Task: estimate the DFT-r2SCAN result for GaSb (F-43m) with 6.25% of the Ga atoms replaced by Ge (1.1×10²¹ cm⁻³) (periodically repeated neutral impurity, at the pure host's r2SCAN+rVV10 lattice constants, SOC not included) (remark: the same calculation in HSE06 missed its lab check; the mass is rough, as the band is strongly mixed; the sampled k-points may miss some valleys).
Answer: electron optical effective mass 0.205 m_e and plasma energy E_p without background dielectric screening 2.72 eV

Task: estimate the TASK on r2SCAN geometries result for Ta_Ga-doped α-Ga₂O₃ (R-3c) at 3.12% Ga-site occupancy (1.3×10^21 cm^-3) (neutral dopants repeated periodically, r2SCAN lattice constants of the undoped host, site symmetry 1, SOC neglected) (remark: the same calculation in HSE06 missed its lab check; another form is close in energy, and other methods may prefer it; the mass is rough, as the band is strongly mixed; dopant states pin the Fermi level, so the carrier count is an estimate).
Answer: electron optical effective mass 0.446 m_e and plasma energy E_p without background dielectric screening 1.54 eV

Q: What does DFT-r2SCAN give for MgZnO₂ (Pmc21) with 6.25% of the Zn sites occupied by Sb (1.3×10²¹ cm⁻³) (ordered-alloy crystal, periodically repeated neutral dopant, fixed undoped r2SCAN cell, mirror-only (m) site, no spin–orbit coupling) (remark: the same calculation in HSE06 missed its lab check; another form is close in energy, and other methods may prefer it; the mass is rough, as the band is strongly mixed)?
A: The electron optical effective mass is 0.654 m_e and the plasma energy E_p without background dielectric screening is 1.67 eV.

Q: What does TASK on r2SCAN geometries give for cubic SiC (3C, F-43m) doped with 7.6×10²⁰ cm⁻³ Se (1.56% of the C sites) (periodic neutral impurities, r2SCAN lattice of the undoped host, spin-orbit coupling neglected) (remark: the same calculation in HSE06 missed its lab check)?
A: The electron optical effective mass is 0.346 m_e and the plasma energy E_p without background dielectric screening is 2.46 eV.